4H-silicon carbide, zirconium incorporated on the carbon sublattice, 4H polytype, quasi-cubic (k) C site, charge +1, 1 unpaired electron, Zr relaxed off the site by HSE06 (partly with r2SCAN force constants) + T-matrix (remark: not checked against measurements; the defect's scattering is probably a little low; a charged defect's resonance can depend on the cell's size; leaves out scattering by the defect's spin or reorientation; from a small supercell, whose images affect the defect strongly) → lowest phonon scattering resonance frequency (sharp or broad) from phase-shift analysis 4.6 THz
carbon (Fd-3m), cadmium at a substitutional site, charge +1, 3 unpaired electrons by HSE06 (partly with r2SCAN force constants) + T-matrix (remark: not checked against measurements; leaves out scattering by the defect's spin or reorientation; from a small supercell, whose images affect the defect strongly) → lowest phonon scattering resonance frequency (sharp or broad) from phase-shift analysis 5.2 THz
cubic boron phosphide, antimony incorporated on the phosphorus sublattice, neutral by r2SCAN + T-matrix (remark: not checked against measurements) → lowest phonon scattering resonance frequency (sharp or broad) from phase-shift analysis 4.7 THz
ZnInGaO4 (R3m), Ce on Ga's site, ordered model, charge +1 by HSE06 (partly with r2SCAN force constants) + T-matrix (remark: not checked against measurements; the defect's scattering is probably a little low; a charged defect's resonance can depend on the cell's size; the real, disordered material conducts heat much less well) → lowest phonon scattering resonance frequency (sharp or broad) from phase-shift analysis 2.3 THz